Simulation summary

At the r2SCAN+rVV10 level, the 180° domain wall on the (11-20) plane in wurtzite GaN ({11-20} inversion domain boundary, biaxially strained by -1% in the plane normal to [0001]) shows a mean bond length of Ga (inside a domain) of 1.934 Å, a mean bond length of Ga (at the wall) of 1.927 Å and a mean bond length of Ga (at the moving wall's transition state) of 1.922 Å.